First-principles data

## orthorhombic TaO(AsO$_{4}$) (No. 62)
r2SCAN results
bulk modulus: 122 GPa

## trigonal Sr$_{2}$SF$_{2}$ (No. 164)
r2SCAN results
bulk modulus: 62 GPa

## hexagonal Tb$_{3}$CuSnS$_{7}$ (No. 173)
r2SCAN results
bulk modulus: 65 GPa

## tetragonal ZrGa$_{2}$ (No. 139)
r2SCAN results
bulk modulus: 106 GPa

## chalcopyrite CuBS$_{2}$
r2SCAN results
bulk modulus: 123 GPa

## monoclinic ordered Hf$_{0.5}$Zr$_{0.5}$O$_{2}$ (No. 4)
r2SCAN results
bulk modulus: 214 GPa

## tetragonal Zr$_{4}$P$_{5}$Se$_{3}$ (No. 99)
r2SCAN+rVV10 results
bulk modulus: 119 GPa

## triclinic MgTiW$_{3}$N$_{6}$ (No. 1)
r2SCAN results
bulk modulus: 280 GPa

## orthorhombic K$_{3}$BP$_{2}$ (No. 71)
r2SCAN+rVV10 results
bulk modulus: 21 GPa